Computed values

| Crystal | Space group | System | Functional | Remark | Result |
|---|---|---|---|---|---|
| the gas-phase dissociation VS → V + S | - | - | ωB97M-V//ωB97X-D3(BJ) | not checked against measurements; a ground state's spin is unsure | bond dissociation energy at 0 K 4.10 eV |
| NaTl-type LiZn | - | cell and coordinates from the r²SCAN meta-GGA | r2SCAN | - | Sharvin conductance per unit area through the (001) plane 0.893 ×10¹⁵ S/m²; Sharvin conductance per unit area through the (110) plane 0.867 ×10¹⁵ S/m²; Sharvin conductance per unit area through the (111) plane 0.895 ×10¹⁵ S/m² |
| gas-phase reaction HfCl3(NSi2H6) → HfCl3 + NSi2H6 | - | NSi2H6: disilylamido | PBE0-D3(BJ) | not checked against measurements | bond dissociation enthalpy at 298 K 467.9 kJ/mol; entropy of reaction at 298 K and 1 bar 191 J/(mol K) |
| surface dissociation step CH₃Cl* + * → CH₃* + Cl* on Ni/Si-terminated NiSi(111) | - | - | harmonic transition-state theory on RPBE//rev-vdW-DF2 | the reactant is unbound in this method, so this means little | log10 of the forward rate constant in s⁻¹ at 200 °C 8.9; log10 of the forward rate constant in s⁻¹ at 300 °C 9.7; log10 of the forward rate constant in s⁻¹ at 400 °C 10.2 |
| MgO | Fm-3m | in tension along [100], other stresses relaxed | r2SCAN | - | small-strain Young's modulus 274 GPa |
| gas-phase dissociative ionization e⁻ + InMe2(AsH3) → InMe2⁺ + AsH3 + 2 e⁻ | - | - | ωB97M-V//ωB97X-D3(BJ) | not checked against measurements | thermodynamic threshold (T = 0 K) 5.97 eV |
| the product complex of the gas-phase ligand exchange Cu(dmap)2 + Si2H6 → CuH(dmap) + CH3N(CH3)CH2CH(CH3)OSiH2SiH3 | - | doublet; dmap: 1-dimethylamino-2-propoxide | PBE0-D3(BJ)//ωB97X-D3(BJ) | not checked against measurements | enthalpy minus the summed enthalpies of the isolated reactants, all at 298 K -33.7 kJ/mol |
| bare Ru(0001) surface | - | TaCl5 adsorbed on a full inhibitor layer of aniline (bound by aniline → C6H6N* + ½ H2; 1.9 per nm²), 1.57 nm² supercell | transition-state theory on rev-vdW-DF2//r2SCAN+rVV10 | not checked against measurements; the inhibitors move aside, over an unknown barrier; with estimated vibrations | Arrhenius desorption activation energy of the intact molecule at 400 °C 2.13 eV; log10 k_des (k_des in s⁻¹) for desorption of the intact molecule at 250 °C -2.5; log10 k_des (k_des in s⁻¹) for desorption of the intact molecule at 400 °C 2.1; log10 k_des (k_des in s⁻¹) for desorption of the intact molecule at 550 °C 5.0 |
| Si vacancy near the interface of pseudomorphic Si₀.₅Ge₀.₅ on Si(001) | - | d = 2.0 Å into Si from interface 1, 4 bonded Si neighbours | HSE06 | one site in one model | total spin magnetisation in charge state -1 1 Bohr magnetons; shortest Si-Si distance across the vacancy in charge state -1 2.79 Å; largest atomic Hirshfeld spin population, on Si, charge state -1 0.25 Bohr magnetons |
| ordered Hf₀.₅Zr₀.₅O₂ | Pc | Ga substitutional on Hf (GaHf), total magnetic moment 1 μB for q = 0 and 0 μB for q = -1 | DD-r2SCAN | the same atoms are lower as another defect; from an extrapolated curve; such values missed their lab check | reorganisation energy λ for q = 0, starting at the q = -1 equilibrium geometry 1.32 eV; Huang-Rhys parameter for charge state 0, from the relaxed geometry of charge state -1 39 |
| Hf(OtBu)4 adsorbed on TiN(111), with a full layer of O in the places of the next N | - | coverage 0.68 per nm², intact | r2SCAN+rVV10 | not checked against measurements; an idealized termination; a bond of the surface opens | adsorbate binding energy Eb (more negative = stronger binding) -1.51 eV |
| gaseous SiH3(StBu) | - | name: (tert-butanethiolato)silane | ωB97X-D3(BJ) | - | E_ZPE 4.087 eV |
| IrAl intermetallic | Pm3̄m | H hopping between interstitial positions, highest saddle point along the three-dimensional migration path, H adjacent to 1 Ir and 2 Al | r2SCAN | the real crystal is probably full of vacancies, unlike this ideal one | minimum H-Ir distance 1.64 Å; minimum H-Al distance 1.77 Å; d(H–nearest ideal Ir site) 1.58 Å; H jump distance 2.12 Å |
| bare Cu(111) surface | - | reaction Hthd → thd* + H* (by O-H scission; Hthd = 2,2,6,6-tetramethyl-3,5-heptanedione (enol)), 1.48 nm² supercell | optB88-vdW//r2SCAN+rVV10 | not checked against measurements | reaction energy from the separated reactants to the adsorbed products -0.76 eV |
| SiIOC(CH₃)(CHC(CH₃)(O))* → acac* + SiI* on the Si-terminated IrSi(011) surface (b < a < c) | - | acac: acetylacetonate | r2SCAN+rVV10//rev-vdW-DF2 | not checked against measurements; an adsorbate has partly split | reaction energy at infinite separation of the adsorbed species 0.83 eV |
| 4H-SiC | P6₃mc | vacant C site neighboring a vacant Si site (VC–VSi), 4H polytype, charge +1, spin 3/2, on the hexagonal site of C and the hexagonal site of Si, about C3v symmetry, nucleus: Si with 4 C at 1.88 to 1.89 Å, 3.58 Å from the atom with the most spin, mean of 3 alike | r2SCAN on HSE06 geometries | a state with opposed spins is lower; not HSE06's ground state; the isotropic part lacks core polarization | ²⁹Si Fermi contact term 0.95 MHz; silicon-29 dipolar hyperfine coupling constant (A∥ − A_iso)/2 -0.10 MHz |